First-principles data

## ZnNi3O4 in R-3m
r²SCAN results
calculated direct gap Eg^dir: 2.47 eV

## Ni3ZnB in Pm-3m
r²SCAN results
shear modulus of elasticity: 48 GPa
Young's modulus of elasticity: 132 GPa

## monoclinic I5Te8Y7 in Cm
r2SCAN+D4 results
remark: the crystal is unstable
reaction energy for loss of iodine as a solid: 1.65 eV per atom

## orthorhombic CrCuMg2Se4 in Cmmm
r2SCAN+rVV10 results
net spin moment: 0.0 μB per atom